Task: estimate the r2SCAN+rVV10 result for Sc3SbTe2 (Immm).
Answer: R at λ = 450 nm 32 %, R at λ = 550 nm 29 %, R at λ = 633 nm 28 % and R at λ = 650 nm 28 %

Q: What does r2SCAN+rVV10 give for ordered Sr0.5Ca0.5Bi (No. 123)?
A: The R at λ = 450 nm is 26 %, the R at λ = 550 nm is 60 %, the R at λ = 633 nm is 71 % and the R at λ = 650 nm is 72 %.

Q: What does r2SCAN give for LiO2 (lithium superoxide) (No. 71)?
A: The R at λ = 450 nm is 28 %, the R at λ = 550 nm is 27 %, the R at λ = 633 nm is 26 % and the R at λ = 650 nm is 26 %.

Task: estimate the r2SCAN result for La2PdGa12 (No. 125).
Answer: R at λ = 450 nm 60 %, R at λ = 550 nm 58 %, R at λ = 633 nm 57 % and R at λ = 650 nm 57 %

Task: estimate the r2SCAN result for LiPd6Bi (No. 123).
Answer: R at λ = 450 nm 61 %, R at λ = 550 nm 64 %, R at λ = 633 nm 64 % and R at λ = 650 nm 64 %

Task: estimate the r2SCAN result for Y4AsPSe2 (P2/m).
Answer: R at λ = 450 nm 25 %, R at λ = 550 nm 18 %, R at λ = 633 nm 8 % and R at λ = 650 nm 7 %

Task: estimate the r2SCAN result for Cr2Mn2Fe2GeSi (No. 115).
Answer: R at λ = 450 nm 52 %, R at λ = 550 nm 57 %, R at λ = 633 nm 61 % and R at λ = 650 nm 61 %

Task: estimate the r2SCAN+rVV10 result for Ba2PtAgN (No. 123).
Answer: R at λ = 450 nm 43 %, R at λ = 550 nm 34 %, R at λ = 633 nm 39 % and R at λ = 650 nm 40 %

Q: What does r2SCAN give for MgMnPt2 (No. 123)?
A: The R at λ = 450 nm is 49 %, the R at λ = 550 nm is 54 %, the R at λ = 633 nm is 57 % and the R at λ = 650 nm is 58 %.

Task: estimate the r2SCAN result for MnP-type platinum silicide.
Answer: R at λ = 450 nm 43 %, R at λ = 550 nm 41 %, R at λ = 633 nm 40 % and R at λ = 650 nm 40 %

Q: What does r2SCAN give for LaPd5Ag2 (No. 139)?
A: The R at λ = 450 nm is 50 %, the R at λ = 550 nm is 55 %, the R at λ = 633 nm is 57 % and the R at λ = 650 nm is 57 %.

Q: What does r2SCAN give for VRh3Zn2 (No. 123)?
A: The R at λ = 450 nm is 58 %, the R at λ = 550 nm is 59 %, the R at λ = 633 nm is 56 % and the R at λ = 650 nm is 56 %.

Q: What does r2SCAN give for Sc2Ni6Si (No. 12)?
A: The R at λ = 450 nm is 56 %, the R at λ = 550 nm is 57 %, the R at λ = 633 nm is 60 % and the R at λ = 650 nm is 61 %.

Task: estimate the r2SCAN result for Zr3RuGa3 (No. 12).
Answer: R at λ = 450 nm 46 %, R at λ = 550 nm 49 %, R at λ = 633 nm 52 % and R at λ = 650 nm 52 %

Task: estimate the r2SCAN result for Fe2Co (No. 65).
Answer: R at λ = 450 nm 52 %, R at λ = 550 nm 54 %, R at λ = 633 nm 56 % and R at λ = 650 nm 57 %

Q: What does r2SCAN give for NbSb2 (niobium diantimonide) (No. 12)?
A: The R at λ = 450 nm is 52 %, the R at λ = 550 nm is 49 %, the R at λ = 633 nm is 49 % and the R at λ = 650 nm is 49 %.